Computed values

With r2SCAN+D3(BJ)-ATM+SOC, we obtain for rhombohedral LiZnSH (R-3m) a hole conductivity effective mass (directional harmonic mean) of 0.618 mₑ.

Calculations on antifluorite Li2O (uniaxial strain ∥ [111]: +1.5%) with LDA yield a hole conductivity effective mass (directional harmonic mean) of 1.371 mₑ, an E_strained − E_unstrained of 0.846 meV per atom and a uniaxial stress σ (positive in tension) of 2.346 GPa.

With r²SCAN, we obtain for MgSn2S2Se (I4/mmm) a hole conductivity effective mass (directional harmonic mean) of 0.200 mₑ and an optical transition energy (median) of 3.183 eV.

With r²SCAN, we obtain for monoclinic Ba6Bi2SbBr3 (C2/m) (remark: doubtful) a hole conductivity effective mass (directional harmonic mean) of 0.633 mₑ.

Calculations on monoclinic Rb5InC2O6F2 (Pm) with HSE06 (remark: doubtful) yield a hole conductivity effective mass (directional harmonic mean) of 2.132 mₑ.

With LDA, we obtain for tetragonal Zr2Rh2AsP (P-4m2) a hole conductivity effective mass (directional harmonic mean) of 0.370 mₑ.

Calculations on rhombohedral Li4NCl (R-3m) (ε_biax = -1% in the (0001) plane) with GLLB-SC (remark: doubtful) yield a hole conductivity effective mass (directional harmonic mean) of 1.379 mₑ.

With LDA, we obtain for triclinic Rb2LuGaBr5Cl (P1) (remark: doubtful) a hole conductivity effective mass (directional harmonic mean) of 0.725 mₑ.

With LDA (VWN), we obtain for cubic Be4IrAl (F-43m) a hole conductivity effective mass (directional harmonic mean) of 0.291 mₑ.

With r²SCAN, we obtain for tetragonal Fr2NbSeI5 (I4mm) (remark: doubtful) a hole conductivity effective mass (directional harmonic mean) of 0.955 mₑ.

Calculations on RbNaMg2Sb2 (P4mm) with PBEsol+D3(BJ) (remark: doubtful) yield a hole conductivity effective mass (directional harmonic mean) of 0.484 mₑ.

Calculations on monoclinic Ag2Pb2BrCl5 (Cm) with r²SCAN (remark: doubtful) yield a hole conductivity effective mass (directional harmonic mean) of 1.163 mₑ.

With LDA, we obtain for CsTl2InCl6 (R3) a hole conductivity effective mass (directional harmonic mean) of 2.011 mₑ, an arithmetic mean of the Voigt and Reuss shear moduli of 2.82 GPa, an aggregate Young's modulus Y (VRH) of 7.92 GPa, an elastic constant C11 of 31.63 GPa and an elastic constant C12 of 27.33 GPa.

Calculations on monoclinic Sr4BeCdP2As2 (Pm) with r²SCAN yield a hole conductivity effective mass (directional harmonic mean) of 0.236 mₑ.

Calculations on trigonal BaBiAsO6 (P312) with LDA (remark: doubtful) yield a hole conductivity effective mass (directional harmonic mean) of 4.641 mₑ.

Calculations on Y2Ga2AlBAs6 (C2) with r²SCAN yield a hole conductivity effective mass (directional harmonic mean) of 2.347 mₑ and a highest Γ-point phonon frequency of the simulation cell of 482.6 1/cm.

With PBEsol, we obtain for LuGaO3 (R32) a hole conductivity effective mass (directional harmonic mean) of 2.012 mₑ, an arithmetic mean of the Voigt and Reuss shear moduli of 72.00 GPa, an aggregate Young's modulus Y (VRH) of 191.0 GPa, an elastic constant C11 of 309.4 GPa and an elastic constant C12 of 152.1 GPa.

Calculations on trigonal RaBi2O6 (P-31m) with LDA (remark: doubtful) yield a hole conductivity effective mass (directional harmonic mean) of 1.923 mₑ.

With LDA, we obtain for Hg2I4BrCl (P1) a hole conductivity effective mass (directional harmonic mean) of 1.304 mₑ and a highest Γ-point phonon frequency of the simulation cell of 244.5 1/cm.

Calculations on rhombohedral GeBi2Se4 (R-3m) with LDA (VWN) yield a hole conductivity effective mass (directional harmonic mean) of 0.260 mₑ.

Calculations on orthorhombic Ca2C3 (Pnnm) with TASK yield a hole conductivity effective mass (directional harmonic mean) of 1.403 mₑ.

Calculations on monoclinic K2Na2Cu4Te3Se (Cm) with r²SCAN yield a hole conductivity effective mass (directional harmonic mean) of 0.230 mₑ, a highest Γ-point phonon frequency of the simulation cell of 208.3 1/cm and an enthalpy of mixing ΔH_mix from the P-3m1 end members KNaCu2Te2 and KNaCu2Se2 of 10.67 meV per atom.

With r2SCAN+D3(BJ), we obtain for hexagonal FrScTe2 (P6_3/mmc) a hole conductivity effective mass (directional harmonic mean) of 0.376 mₑ.

With SCAN+rVV10, we obtain for trigonal Al3NP2 (P3m1) a hole conductivity effective mass (directional harmonic mean) of 0.394 mₑ.

Calculations on Mg6TeS5 (Cm) with HSE06+D3(BJ) (remark: doubtful) yield a hole conductivity effective mass (directional harmonic mean) of 0.637 mₑ.

With vdW-DF2, we obtain for orthorhombic Mg2Cd5Te7 (Imm2) a hole conductivity effective mass (directional harmonic mean) of 0.218 mₑ.

With LDA+SOC, we obtain for rhombohedral KIrS2 (R-3m) a hole conductivity effective mass (directional harmonic mean) of 0.947 mₑ.

With PBEsol, we obtain for SrMgTl2Cl6 (R-3) a hole conductivity effective mass (directional harmonic mean) of 2.465 mₑ, an arithmetic mean of the Voigt and Reuss shear moduli of 8.57 GPa, an aggregate Young's modulus Y (VRH) of 23.10 GPa, an elastic constant C11 of 43.41 GPa and an elastic constant C12 of 25.73 GPa.

With optPBE-vdW, we obtain for monoclinic Na4H4TeSSe2 (Cm) a hole conductivity effective mass (directional harmonic mean) of 1.279 mₑ.

Calculations on rhombohedral Rb2K2BeAs2 (R-3m) with r²SCAN yield a hole conductivity effective mass (directional harmonic mean) of 1.857 mₑ.

Calculations on monoclinic FrTl2NbSeS3 (Cm) with PBEsol yield a hole conductivity effective mass (directional harmonic mean) of 0.580 mₑ, an arithmetic mean of the Voigt and Reuss shear moduli of 6.89 GPa, an aggregate Young's modulus Y (VRH) of 17.48 GPa, a highest Γ-point phonon frequency of the simulation cell of 430.3 1/cm, an enthalpy of mixing ΔH_mix from the I-42m end members FrTl2NbS4 and FrTl2NbSe4 of -8.172 meV per atom and a VRH Poisson's ratio of 0.268.

Calculations on Zr2CN4 (P-3m1) with SCAN+rVV10 yield a hole conductivity effective mass (directional harmonic mean) of 3.921 mₑ.